First-principles data

Q: What does r²SCAN+U+rVV10 give for Ag2MnAuBr6 [R3, No. 146]?
A: The Mn spin moment magnitude (with SOC) is 4.49 μB and the net spin magnetic moment including spin–orbit interaction is 4.36 μB per formula unit.

Q: What does r²SCAN+U+rVV10 give for KCuSbBr6 [C2, No. 5]?
A: The magnetic moment per atom is 0.00 μB/atom.

Q: What does DFT-r2SCAN give for Au6Zn5Sn [P2/m]?
A: The plasma frequency ω_p is 7.08 eV, the rms band velocity at the Fermi level is 11.1 ×10⁵ m/s, the electrical resistivity times electron MFP is 11.5 ×10⁻¹⁶ Ω m², the lowest plasma frequency ω_p is 6.80 eV, the largest intraband plasma frequency is 7.48 eV and the ρλ product along the best axis is 10.4 ×10⁻¹⁶ Ω m².

Task: estimate the DFT-HSE06 result for BaSrMn2O5 [P4/mmm, No. 123].
Answer: computed lowest direct bandgap 3.00 eV

Task: estimate the DFT-r2SCAN result for Y6GeP2S3 [C2/m, No. 12].
Answer: volume-specific absorption cross-section σ_abs/V of a small sphere in H₂O (400–700 nm) 14 μm²/μm³ and volume-specific absorption cross-section σ_abs/V of a small sphere in H₂O (700–1350 nm) 17 μm²/μm³

Task: estimate the r²SCAN+rVV10 shifted to the HSE06 gap result for Bi2SbS4Br [C2/m].
Answer: long-wavelength refractive index 3.74, ε_∞ 14.0, refractive index at 589 nm 4.16, long-wavelength birefringence 0.275, birefringence at 589 nm 0.615 and optical absorption edge at 1 μm⁻¹ (direct transitions only) 1.18 eV

Q: What does DFT-r2SCAN give for SrRh2Al5 [Immm]?
A: The compression modulus is 76 GPa.

Q: What does DFT-r2SCAN give for NbP2S8 [P-4n2, No. 118]?
A: The modulus of elasticity in shear is 7.4 GPa, the Young's modulus E is 19.1 GPa, the Poisson's ratio (μ) is 0.29, the theoretical density is 2.44 g/cm^3, the inverse volume compressibility is 11.0 GPa and the universal elastic anisotropy (A_U) is 4.0.

Q: What does r²SCAN+rVV10 give for C10H18BaN2O18 [C2/m, No. 12]?
A: The number of electrons in occupied 2p states per N atom is 3.9, the centroid of the occupied N 2p PDOS (E_VBM = 0) is -6.88 eV, the number of electrons in occupied 1s states per H atom is 0.5 and the centroid of the occupied H 1s PDOS (E_VBM = 0) is -6.61 eV.

Task: estimate the DFT-r2SCAN result for CaRh6SiSb3 [P-6m2, No. 187].
Answer: CIE L* 76, CIELAB a* 0.00, colour coordinate b* -3 and C* 3

Q: What does DFT-r2SCAN give for YCu5Au7 [Imm2, No. 44]?
A: The DOS at the Fermi level is 0.30 per eV per atom.

Task: estimate the DFT-r2SCAN result for Sc2TiMnSi2 [P-4m2].
Answer: CIE L* 75, CIELAB a* -1, colour coordinate b* 2 and C* 2

Q: What does DFT-r2SCAN give for Na5Tb4Si4O16F [I-4, No. 82] (remark: 4f levels left out)?
A: The band-gap shift per unit pressure is 59.8 meV/GPa, the computed ∂E_g/∂(ln V) is -7.01 eV, the computed derivative of the smallest direct gap with respect to ln V is -7.24 eV and the inverse volume compressibility is 117 GPa.

Task: estimate the DFT-r2SCAN result for HoBi2O4Cl [P4/mmm].
Answer: number of electrons in occupied 5d states per Ho atom 1.1, centroid of the occupied Ho 5d PDOS (E_VBM = 0) -2.95 eV, number of electrons in occupied 6s states per Bi atom 1.7, centroid of the occupied Bi 6s PDOS (E_VBM = 0) -8.14 eV, number of electrons in occupied 6p states per Bi atom 1.4 and centroid of the occupied Bi 6p PDOS (E_VBM = 0) -3.39 eV

Task: estimate the DFT-r2SCAN result for BaPtCuAl5 [Imm2, No. 44].
Answer: computed band gap with SOC 0.00 eV

Q: What does DFT-r2SCAN give for SrCu2Sn [R-3m]?
A: The partial DOS of Sr 4d states at E_F per eV and Sr atom is 0.43, the partial DOS of Cu 3d states at E_F per eV and Cu atom is 0.055, the partial DOS of Sn 5s states at E_F per eV and Sn atom is 0.028 and the partial DOS of Sn 5p states at E_F per eV and Sn atom is 0.24.

Task: estimate the DFT-HSE06 result for Ag2V2O7 [Fdd2, No. 43].
Answer: computed VBM–CBM gap 1.90 eV

Q: What does DFT-r2SCAN give for Cu5SnAs [P4/mmm, No. 123]?
A: The DOS at the Fermi level is 0.26 per eV per atom.

Q: What does r²SCAN+rVV10 give for Rb2OsCl4F2 [I4/mmm, No. 139]?
A: The number of electrons in occupied 4p states per Rb atom is 6.0, the centroid of the occupied Rb 4p PDOS (E_VBM = 0) is -10.19 eV, the number of electrons in occupied 5d states per Os atom is 5.8, the centroid of the occupied Os 5d PDOS (E_VBM = 0) is -3.65 eV, the number of electrons in occupied 3p states per Cl atom is 5.5 and the centroid of the occupied Cl 3p PDOS (E_VBM = 0) is -3.36 eV.

Q: What does DFT-HSE06 give for YbCd2Sb2 [P-3m1, No. 164]?
A: The computed lowest direct bandgap is 0.71 eV, the computed band gap with SOC is 0.22 eV and the computed smallest same-k valence-to-conduction gap with SOC is 0.49 eV.

Task: estimate the DFT-r2SCAN result for Ta5Al [Cmmm, No. 65].
Answer: number of electrons in occupied 5d states per Ta atom 4.0, occupied Ta 5d band center relative to the Fermi level -1.82 eV, number of electrons in occupied 3p states per Al atom 2.4 and occupied Al 3p band center relative to the Fermi level -2.83 eV

Q: What does DFT-r2SCAN give for the 121Sb Mössbauer spectrum of EuPd2Sb2 [P4/nmm, No. 129]?
A: The ⟨δ⟩ relative to InSb is 0.42 mm/s.

Task: estimate the DFT-r2SCAN result for LaAlSi [P-6m2, No. 187].
Answer: CIE L* 72, CIELAB a* 8, colour coordinate b* 4 and C* 9

Task: estimate the DFT-r2SCAN result for Sc6AgAl2 [P4_2/mnm, No. 136].
Answer: partial DOS of Sc 3d states at E_F per eV and Sc atom 1.05, partial DOS of Ag 4d states at E_F per eV and Ag atom 0.077 and partial DOS of Al 3p states at E_F per eV and Al atom 0.24